Computed values

Q: What does r2SCAN+rVV10 shifted to the HSE06 gap give for Rb2Se6Tc3 (C2/c)?
A: The refractive index along the a axis at 589 nm is 3.60, the index of refraction along b at a wavelength of 589 nm is 3.95 and the refractive index at 589 nm normal to the ab plane is 4.19.

Task: estimate the r2SCAN+U shifted to the HSE06 gap result for VPO4·H2O (C2/c).
Answer: refractive index at 589 nm at 52° to the c axis 1.66, index of refraction along b at a wavelength of 589 nm 1.76 and refractive index at 589 nm in a direction 27° from the a axis 1.87

Task: estimate the r2SCAN shifted to the HSE06 gap result for B2H8NaTl (R-3m).
Answer: ordinary index no at 589 nm (E ⊥ c) 1.80 and index of refraction for c-polarized light (589 nm) 1.81

Q: What does r2SCAN+rVV10 shifted to the HSE06 gap give for Cs2KTe4U (P2/m)?
A: The index of refraction along b at a wavelength of 589 nm is 2.36, the refractive index at 589 nm in a direction 53° from the a axis is 2.33 and the refractive index at 589 nm at 36° to the c axis is 2.86.

Q: What does r2SCAN+rVV10 shifted to the HSE06 gap give for C9H11NO5 (P2_1)?
A: The index of refraction along b at a wavelength of 589 nm is 1.59, the refractive index at 589 nm at 33° to the c axis is 1.62 and the refractive index at 589 nm in a direction 15° from the a axis is 1.67.

Q: What does r2SCAN shifted to the HSE06 gap give for O12Pu3Rb2Ti (R-3m)?
A: The ordinary index no at 589 nm (E ⊥ c) is 2.77 and the index of refraction for c-polarized light (589 nm) is 2.30.

Q: What does r2SCAN shifted to the HSE06 gap give for MnSc2S4 (C2/m)?
A: The refractive index at 589 nm in a direction 25° from the a axis is 2.86, the index of refraction along b at a wavelength of 589 nm is 2.90 and the refractive index at 589 nm at 53° to the c axis is 3.03.

Task: estimate the r2SCAN shifted to the HSE06 gap result for AgB2O16S4 (P-1).
Answer: refractive index at 589 nm in a direction 40° from the a axis 1.59, n(589 nm) at 34° from the b axis 1.72 and refractive index at 589 nm at 48° to the c axis 1.81

Task: estimate the r2SCAN shifted to the HSE06 gap result for Ca2CuFeO3Se (P4/nmm).
Answer: ordinary index no at 589 nm (E ⊥ c) 2.51 and index of refraction for c-polarized light (589 nm) 2.45

Task: estimate the r2SCAN shifted to the HSE06 gap result for Ba2O5OsRb (Immm).
Answer: refractive index along the a axis at 589 nm 2.78, index of refraction along b at a wavelength of 589 nm 2.13 and index of refraction for c-polarized light (589 nm) 2.21

Task: estimate the r2SCAN+rVV10 shifted to the HSE06 gap result for C11H12O4 (Cc).
Answer: refractive index at 589 nm at 28° to the c axis 1.57, index of refraction along b at a wavelength of 589 nm 1.82 and refractive index at 589 nm in a direction 41° from the a axis 1.87

Q: What does r2SCAN+U shifted to the HSE06 gap give for FeO6S2 (P-1)?
A: The refractive index at 589 nm in a direction 24° from the a axis is 1.62, the n(589 nm) at 35° from the b axis is 1.73 and the refractive index at 589 nm at 49° to the c axis is 1.76.

Task: estimate the r2SCAN+U+rVV10 shifted to the HSE06 gap result for Cl5Mn2Rb (Cmcm).
Answer: refractive index along the a axis at 589 nm 1.80, index of refraction along b at a wavelength of 589 nm 1.79 and index of refraction for c-polarized light (589 nm) 1.81

Q: What does r2SCAN shifted to the HSE06 gap give for O8W2Zr (Pmn2_1)?
A: The refractive index along the a axis at 589 nm is 1.88, the index of refraction along b at a wavelength of 589 nm is 1.90 and the index of refraction for c-polarized light (589 nm) is 1.90.

Q: What does r2SCAN+U+rVV10 shifted to the HSE06 gap give for C2H9FeNO7P2 (P-1)?
A: The refractive index at 589 nm at 39° to the c axis is 1.65, the n(589 nm) at 28° from the b axis is 1.67 and the refractive index at 589 nm in a direction 23° from the a axis is 1.68.

Q: What does r2SCAN shifted to the HSE06 gap give for CdNa2O2 (P2_1/c)?
A: The index of refraction along b at a wavelength of 589 nm is 1.98, the refractive index at 589 nm in a direction 45° from the a axis is 1.99 and the refractive index at 589 nm at 44° to the c axis is 2.10.